Q: What does r2SCAN ΔSCF give for an In atom (with a share of the trapped electrons; neighbours O at 2.15, 2.17, 2.17, 2.21 and 2.38 Å; nearest metal Ga at 2.53 Å; 4.04 Å from the defect) at interstitial H (charge -1; as a hydroxyl; nearest metals Ga at 2.4 Å, Ga at 2.4 Å, Zn at 2.5 Å, In at 3.1 Å and In at 3.2 Å) in amorphous InGaZnO4 (cooled at 3 K/ps) (remark: not checked against measurements; a learned potential made the glass; metals trap two of the electrons, and in HSE06 such forms are almost never as stable as charge +1; includes a lasting rearrangement of the glass; without the cell's charged background, about 0.2 eV higher per unit of positive charge)?
A: The In 3d core-level shift (CLS) from the mean In binding energy in the pristine film is -0.59 eV.

Q: What does DFT-PBEsol give for layered hexagonal (held flat) ZnO with Mg on 66.7% of the cation sites (clamped to the wurtzite phase's (0001) plane at +1% biaxial strain, one quasi-random Mg32Zn16O48 cell) (remark: not checked against measurements)?
A: The ΔE vs. wurtzite film is 83.5 meV per formula unit.

Task: estimate the rev-vdW-DF2 result for the reaction Mo((CH3)3CN)2(N(CH3)2)2* → Mo(CH3C(CH2)(CH3)N)((CH3)3CN)(N(CH3)2)2* + H* on Mo(110) precovered with 3.4 C2H5 per nm² (1.75 nm² cell) (remark: the layer rearranges into a higher form than its reference, and a lower one may exist).
Answer: carbon-hydrogen distance in the activated complex (bond being broken) 1.54 Å, transition-state imaginary-mode wavenumber with immobile slab atoms, sign dropped 1114 1/cm, q_Bader(ads) at the TS -2.01 e and zero-point energy correction to the forward activation energy -0.19 eV

Q: What does RPBE//r2SCAN+rVV10 give for the etch step (*O)2Si(OH)2 + H2O(g) → (*O)Si(OH)3 + *OH (H2O breaking the Si-O back bond) on amorphous SiO2 with 4.1 OH per nm² (at a site where one Si atom starts bonded to O at 1.60, O at 1.63, O at 1.64, O at 1.64 Å, 1.45 nm² cell) (remark: not checked against measurements; one patch of a glass that a learned potential made; one site of one small amorphous model; the surface is metastable, as it has a lower form)?
A: The ΔE_ads before reaction (negative if bound) is -0.11 eV.

Q: What does r2SCAN + a Boltzmann size-effect model give for delta-Al3Ni2 (P-3m1, No. 164) (averaged over orientations, single crystal with fully diffuse surfaces) (remark: not checked against measurements; its bulk resistivity comes from a calculation that missed its lab check)?
A: The 295 K resistivity of a square nanowire, 5 nm × 5 nm cross-section is 35.5 uOhm cm, the 295 K resistivity of a square nanowire, 10 nm × 10 nm cross-section is 20.5 uOhm cm, the 295 K resistivity of a square nanowire, 20 nm × 20 nm cross-section is 12.7 uOhm cm and the 295 K resistivity of a square nanowire, 50 nm × 50 nm cross-section is 8.01 uOhm cm.

Q: What does DFT (r2SCAN) give for a nearest-neighbor F_i–As_Si pair in diamond cubic silicon (Fd-3m, No. 227) (in its lowest form at each charge) (remark: the pair may not be bound)?
A: The lowest principal value of the elastic dipole tensor for q = +2, EF = E_VBM (positive = expansive) is 5.4 eV, the median eigenvalue of Pij for q = +2 and EF = Ev (positive = lattice expansion) is 5.7 eV and the largest principal value of the elastic dipole tensor in charge state +2 with the Fermi level at the VBM (positive for lattice expansion) is 17.6 eV.

Q: What does DFT (r2SCAN) give for the (110) antiphase boundary in beryllium telluride (F-43m, No. 216) (remark: not checked against measurements)?
A: The fault energy per unit area is 1906 mJ/m².

Task: estimate the rev-vdW-DF2//r2SCAN+rVV10 result for the reaction HBr(g) → Br(surface) + 1/2 H2(g) on TiN (100) surface, bare before adsorption, with 8.4 × 10¹⁴ Br atoms/cm² adsorbed (0.71 nm² cell) (remark: not checked against measurements).
Answer: average reaction energy from zero to this coverage -1.20 eV

Task: estimate the hybrid DFT (HSE06) result for C on O's site next to N on O's site in monoclinic HfO2 (P21/c) (charge 0, spin 1/2, on the O site with 4 Hf at a mean 2.20 Å and the O site with 3 Hf at a mean 2.08 Å, about C1 symmetry, nucleus: Hf with 6 O at 2.07 to 2.19 Å and 1 N at 2.35 Å, 2.99 Å from the atom with the most spin) (remark: this charge is never the stable one; the isotropic part lacks core polarization).
Answer: ¹⁷⁷Hf HFC principal value Aii (lowest in magnitude) 33.2 MHz, ¹⁷⁷Hf HFC principal value Aii (second largest in magnitude) 33.7 MHz and largest-magnitude principal value of the ¹⁷⁷Hf hyperfine tensor 43.7 MHz

Q: What does DFT (r2SCAN) give for an O atom (bonded to 2 In and 2 Zn; 3.73 Å from the defect) at interstitial H (charge +1; as a hydroxyl; nearest metals Zn at 2.3 Å, In at 2.6 Å, In at 2.6 Å, Zn at 2.6 Å and In at 3.0 Å) in amorphous In-Ga-Zn-O (In:Ga:Zn = 4:2:3) (remark: such values missed their lab check; a learned potential made the glass; the structure isn't a minimum in HSE06; includes a lasting rearrangement of the glass)?
A: The ¹⁷O NMR quadrupolar coupling parameter C_Q is 2.72 MHz and the η (EFG) is 0.40.

Q: What does PBE0-D3(BJ) on r2SCAN+rVV10 geometries give for one CO2 molecule in amorphous hydrogenated silicon carbonitride (a-SiCN:H) containing 39 at.% hydrogen (Si36N22C28H54 model) (at one cell's lowest site, centred 1.87 Å from the nearest atom of the undisturbed glass, closest contact O to H 2.57 Å) (remark: not checked against measurements; the glass is a bond-switching model; for the intact gas, which may also react with the glass)?
A: The ΔE_sol (free gas → dissolved state, negative if exothermic) is -0.31 eV.

Task: estimate the transition-state theory on optB88-vdW//r2SCAN+rVV10 result for the reaction SiMe2Cl2 → SiC2H6* + Cl* + Cl* (in which further bonds part too; SiMe2Cl2 = dichlorodimethylsilane) on clean Ru(0001) surface (1.01 nm² cell, gas at 10 Pa) (remark: r2SCAN+rVV10 missed its lab check on sticking probabilities; with estimated vibrations).
Answer: log10 of the first-order rate constant for reaction of the adsorbed species, in s⁻¹, at 250 °C 7.3

Task: estimate the detailed balance with unit sticking on optB88-vdW//rev-vdW-DF2 result for SiH3Cl on Co/Si-terminated CoSi2(110) (remark: the same calculation in rev-vdW-DF2 missed its lab check on binding energies; some starts fell apart, so it may be short-lived).
Answer: log10 of the desorption rate constant in s⁻¹ at 200 °C 10.8, log10 of the desorption rate constant in s⁻¹ at 300 °C 11.5 and log10 of the desorption rate constant in s⁻¹ at 400 °C 11.9

Q: What does r2SCAN+rVV10 give for MoO2Cl2 adsorbed on a full inhibitor layer of acetic acid (bound by AcOH → C2H3O2* + ½ H2; 7.4 per nm²) on bare W(110) (1.48 nm² cell) (remark: not checked against measurements; the adsorbed precursor is ionized, so this holds only at about one per cell)?
A: The molecular adsorption energy (negative if bound) is -0.83 eV.

Task: estimate the PBE0-D3(BJ)//ωB97X-D3(BJ) result for the gas-phase dissociation HfCl3I → HfCl2I + Cl (remark: not checked against measurements).
Answer: bond cleavage energy at 0 K 5.18 eV

Q: What does DFT (r2SCAN) give for a Ga atom (bonded to 4 O; 3.94 Å from the defect) at an O vacancy holding one H (charge +1; as H on metal; the missing O was bonded to 3 Ga; nearest metals Ga at 1.8 Å, Ga at 2.0 Å, Ga at 2.9 Å, Ga at 3.0 Å and Ga at 3.4 Å) in amorphous Ga2O3 (remark: not checked against measurements; a learned potential made the glass; without the cell's charged background, about 0.2 eV higher per unit of positive charge; with the core hole its sign may differ)?
A: The initial-state chemical shift of the Ga 1s binding energy from its mean in the defect-free film is 0.30 eV and the initial-state Ga 1s core-level binding energy shift relative to the same atom in the defect-free structure is 0.02 eV.